Computed values

We ran PET-MAD-S 1.6 (machine-learned potential) on Zn7Se2Te5 (space group R3m, #160) and found that its softest optical mode frequency at q = 0 (negative if unstable) is 25.32 cm⁻¹. When ordered Cs0.5Rb0.5Te (space group Pmc21, #26) is calculated with DFT-PBEsol, the mean atomic volume is 40.5 A^3/atom.